DFT results

Formula & Space group & System & Theory & Atomic volume [Å³ per atom] \\
\hline
BiAs₂InSe₂Te₄ & Pm & +1.5% biaxial strain in the (001) plane & rev-vdW-DF2 & 29.3 \\
Mn₄YLaSi₄ & P4/mmm & - & PBE & 16.4 \\